Task: estimate the r2SCAN result for Zr<sub>3</sub>PdPt<sub>2</sub>Zn<sub>2</sub>Al (Amm2).
Answer: N_4d(E<sub>F</sub>) of Zr in states/(eV·Zr atom) 0.84, N_4d(E<sub>F</sub>) of Pd in states/(eV·Pd atom) 0.16, N_5d(E<sub>F</sub>) of Pt in states/(eV·Pt atom) 0.17, N_3d(E<sub>F</sub>) of Zn in states/(eV·Zn atom) 0.009 and N_3p(E<sub>F</sub>) of Al in states/(eV·Al atom) 0.48

Q: What does r2SCAN give for Ta2NbFe9 (R-3m)?
A: The N(E<sub>F</sub>) with SOC is 0.71 per eV per atom and the cohesive energy per atom with spin-orbit coupling (SOC) is 5.20 eV/atom.

Q: What does r2SCAN+U give for La<sub>2</sub>MnVO<sub>6</sub> (P2<sub>1</sub>/c)?
A: The effective hole mass along a direction tilted 6° from the normal to the a–b plane is 0.90 m0, the b-axis hole mass m<sub>h</sub>,b is 1.1 m0 and the hole effective mass at 6° from the a axis is 1.1 m0.

Task: estimate the r2SCAN result for Li₂CdGeF₈ (Cmmm).
Answer: electron DOS effective mass 0.64 m0, effective density of states for electrons at room temperature 1.3e+19 per cm³, spacing of the two lowest CBs 2.52 eV, hole effective mass m<sub>h</sub>* 1.9 m0, effective hole mass for density of states calculations 7.0 m0 and effective density of states for holes at room temperature 4.7e+20 per cm³

Task: estimate the r2SCAN result for Y<sub>2</sub>Rh<sub>2</sub>Al (Immm).
Answer: resistivity–mean free path product along the worst axis 32.8 ×10⁻¹⁶ Ω m²

Task: estimate the r2SCAN result for Rb<sub>4</sub>NaCu<sub>3</sub>F<sub>12</sub> (I4/mmm).
Answer: mean atomic volume 14.1 A^3/atom

Task: estimate the r2SCAN result for Sr<sub>3</sub>Pt<sub>4</sub>Si<sub>2</sub> (C2/m).
Answer: N(E<sub>F</sub>) with SOC 0.34 per eV per atom

Q: What does r2SCAN give for La2Al2Si (Cmcm) (remark: metallic, and in good metals electrons carry most of the heat)?
A: The bulk/shear modulus ratio is 1.44, the longitudinal sound velocity v<sub>L</sub> is 5.31 km s⁻¹, the transverse acoustic velocity is 3.19 km s⁻¹, the average sound speed v<sub>avg</sub> is 3.53 km s⁻¹, the Debye temperature is 356 K and the minimum lattice contribution to the thermal conductivity is 0.75 W/m·K.